Q: What does r²SCAN give for a lead dopant on a strontium site (12-fold site) in Ruddlesden–Popper Ti2Sr3O7 in I4/mmm, No. 139 (1 out of 12)?
A: The substitution energy is 4.68 eV.

Task: estimate the MACE-MPA-0 (machine-learned potential) result for a molybdenum dopant on a tantalum site in WTaGe in P31m, No. 157 (1 out of 9).
Answer: substitution energy 0.95 eV

Task: estimate the HSE result for a vanadium dopant on a niobium site in NbTaHf in P3m1, No. 156 (1 out of 9).
Answer: substitution energy 0.31 eV

Q: What does MACE-MPA-0 (machine-learned potential) give for an oxygen dopant on a nitrogen site in PdLaGeN in P4/nmm, No. 129 (1 out of 8)?
A: The substitution energy is -2.67 eV.

Q: What does MACE-MPA-0 (machine-learned potential) give for an iodine dopant on a chlorine site in PbCO2Cl in C2/m, No. 12 (1 out of 8)?
A: The substitution energy is 0.89 eV.

Q: What does rVV10 give for an iodine dopant on a selenium site (site 2 of 3) in Ga3InTeSe3 in P3m1, No. 156 (1 out of 12) (remark: doubtful)?
A: The substitution energy is 0.55 eV.

Q: What does r2SCAN+D3(BJ) give for I substituting for Se (site 2 of 3) in monoclinic As2Se3 in P21/c (1 in 24)?
A: The substitution energy is 0.54 eV.

Q: What does WC give for a lutetium dopant on a platinum site in half-Heusler PtTiGe (1 out of 8) (remark: doubtful: it includes the strain energy of another functional's geometry)?
A: The substitution energy is 1.80 eV.

Q: What does GGA-PBEsol give for a tellurium dopant on a sulfur site in Sc4PSe2S in P2/m, No. 10 (1 out of 4)?
A: The substitution energy is 2.17 eV.

Q: What does r2SCAN+rVV10 give for an iron dopant on a cobalt site in AlCo2Si2 in P-3m1, No. 164 (1 out of 18) (remark: doubtful: it includes the strain energy of another functional's geometry)?
A: The substitution energy is 0.85 eV.

Task: estimate the HSE result for a bismuth dopant on a silicon site in hexagonal YSi2 (1 out of 16) (remark: doubtful: it includes the strain energy of another functional's geometry).
Answer: substitution energy 1.98 eV

Task: estimate the GGA-PBEsol result for a hafnium dopant on a zirconium site in ZrScF6 in Fm-3m, No. 225 (1 out of 4).
Answer: substitution energy -0.06 eV

Task: estimate the HSE result for an aluminum dopant on a germanium site (next to 2 Ge and 8 Ti) in TaTi4Ge3 in C2/c, No. 15 (1 out of 12).
Answer: substitution energy 0.84 eV

Task: estimate the PET-OMat-S (machine-learned potential) result for an iodine dopant on a tellurium site in ZrOTe in P4/nmm, No. 129 (1 out of 8) (remark: doubtful: it includes the strain energy of another functional's geometry).
Answer: substitution energy -0.26 eV

Q: What does DFT-LDA give for Zr substituting for Ca in BaCaAu2 in P4/mmm (1 in 8) (remark: doubtful: it includes the strain energy of another functional's geometry)?
A: The substitution energy is 0.71 eV.

Q: What does HSE give for a tungsten dopant on a tin site in SnSr2O4 in P42/ncm, No. 138 (1 out of 4)?
A: The substitution energy is 0.03 eV.

Task: estimate the SevenNet-0 (machine-learned potential) result for a manganese dopant on a tantalum site in AuTaHf2 in P4/mmm, No. 123 (1 out of 8).
Answer: substitution energy -0.08 eV

Q: What does PET-OMat-S+D3(BJ) (machine-learned potential) give for a carbon dopant on a nitrogen site (next to 4 Sc) in AlScN2 in R3m, No. 160 (1 out of 16)?
A: The substitution energy is 4.59 eV.

Q: What does SevenNet-l3i5 (machine-learned potential) give for a platinum dopant on an iridium site (site 1 of 3) in InIr4Ca2Ge3 in C222, No. 21 (1 out of 12)?
A: The substitution energy is -0.37 eV.

Q: What does r2SCAN+D3(BJ) give for a lithium dopant on a magnesium site (site 1 of 3) in ZnMg3O4 in Cm, No. 8 (1 out of 12) (remark: doubtful: it includes the strain energy of another functional's geometry)?
A: The substitution energy is 3.94 eV.

Task: estimate the vdW-DF-cx result for a hafnium dopant on a zirconium site in ZnZrY in Cmcm, No. 63 (1 out of 12) (remark: doubtful: it includes the strain energy of another functional's geometry).
Answer: substitution energy 0.06 eV

Task: estimate the HSE result for a hafnium dopant on an yttrium site in BiIrY in P31m, No. 157 (1 out of 9) (remark: doubtful: it includes the strain energy of another functional's geometry).
Answer: substitution energy 0.52 eV

Q: What does rVV10 give for N substituting for S (site 4 of 6) in ZrSn4S6Se4 in P3m1 (1 in 18)?
A: The substitution energy is 2.96 eV.

Task: estimate the TM result for a gallium dopant on an aluminum site (site 2 of 3) in Al3InN2P2 in P3m1, No. 156 (1 out of 12).
Answer: substitution energy 0.98 eV